Crystal, Symmetry, Case, Functional, Remark, Result, expt.
NbTaYLaO8, "P2, #3", -, GGA-PBE, doubtful: it includes the strain energy of another functional's geometry, energy of mixing from LaYTa2O8 and LaYNb2O8 in the P2 structure -0.603 meV/atom, -
Ti3TaAl8, Cm, -, GGA-PBEsol, -, computed band gap 0.00 eV, -
VMnC2, "P-6m2, #187", "v_V^×, 36-atom cell", GGA-PBE, -, density of states within about 0.4 eV of the Fermi level 0.414 states/eV per atom, -
Ga2TeSe, "P3m1, #156", "ultrathin sheet, 2 layers", revPBE+D3(BJ), -, electron affinity 3.51 eV, -
Si7Ge5N16, "P1, #1", "Sb_Ge (site 1 of 5), 1 in 5", MACE-MPA-0 (machine-learned potential), -, substitution energy 2.65 eV, -
Al6N3As2P, "P31m, #157", -, GGA-PBEsol, -, density 3.403 g/cm³; mean distance to the nearest neighbour 2.045 Å; lattice constant a 6.070 Å; lattice constant c 5.884 Å; mean distance from P to its 4 nearest neighbours 2.287 Å; mean distance from As to its 4 nearest neighbours 2.360 Å, -
CuW (110), "P4/mmm, #123", 14.9 Å film, GGA-PBE, -, mean distance to the nearest neighbour 2.600 Å; distance between the film's outermost nuclei 12.99 Å; shortest distance between two atoms 2.551 Å, -
SnLiMg (110), "F-43m, #216", 6.7 Å film, GGA-PBE, -, density of states within about 0.2 eV of the Fermi level 0.653 states/eV per atom, -
ZrSi3O8, Fmm2, -, r²SCAN, doubtful: it includes the strain energy of another functional's geometry, formation energy -3.12 eV per atom, -
rock-salt InP (001), "Fm-3m, #225", 10.9 Å film, MACE-MPA-0 (machine-learned potential), -, surface energy 0.23 J/m², "InP (F-43m): surface energy = 0.86 J/m² ((110) face, fracture surface energy)"
hexagonal close-packed Pd (0001), -, 4.6 Å film, GGA-PBE, -, density of states within about 0.2 eV of the Fermi level 2.388 states/eV per atom, -
Fe2SSe, P4mm, "sheet, 3 layers", PBE+D3(BJ), doubtful, density of states within about 0.2 eV of the Fermi level 0.617 states/eV per atom, -